gaseous dimethyl sulfide (Me2S), S atom (bonded to 2 C), isolated gas-phase molecule | PBEsol ΔSCF on r2SCAN+rVV10 geometries | S 2p3/2 CEBE (vs. vacuum, calibrated to one measured line) 169.01 eV | ΔBE(S 2p3/2) vs. gas-phase H₂S (reference S bonded to 2 H) -1.19 eV
H/Si(001)-(2×1), H-covered everywhere but the reaction site, reaction SiHCl3(g) → SiCl3* + H* (dissociative adsorption) at the two atoms of one dimer (bare Ge and bare Ge), surface supercell of 2.36 nm² | rev-vdW-DF2//r2SCAN+rVV10 (remark: r2SCAN+rVV10 missed its lab check on barriers) | E_a from the adsorbed state 0.59 eV | apparent activation energy (TS relative to the separated reactants) 0.23 eV | reverse reaction barrier 1.93 eV | maximum uphill energy along the reaction pathway, from any state to any later one 0.59 eV